DFT (LDA) gives BrI (space group Cmcm) an average volume per atom of 32.6 Å³/atom.
PET-OMat-S (machine-learned potential) predicts that barium copper vanadium sulfide (BaCu2VS4) (space group I222) has an average volume per atom of 23.0 Å³/atom.
HSE12 predicts that calcium bismuth tin oxide (CaBi2SnO6) (space group R3) (+0.5% uniaxial strain along [11-20]) has an average volume per atom of 15.0 Å³/atom.
hybrid DFT (HSE06) predicts that ordered Sn0.875Ge0.125 (space group Cm) (at 2 GPa) has an average volume per atom of 32.2 Å³/atom.
r2SCAN+SOC predicts that intermetallic Ni2PtAg3Bi6 (space group R-3) has an average volume per atom of 23.3 Å³/atom.
HISS gives HfZr3Ag2 (space group P4mm) an average volume per atom of 21.3 Å³/atom.
hybrid DFT (HSE06) predicts that cesium sodium thallium chloride (CsNa2TlCl4) (space group P2/m) has an average volume per atom of 30.0 Å³/atom.
DFT (r2SCAN) gives Al3GaN2P2 (space group Pm) an average volume per atom of 14.9 Å³/atom.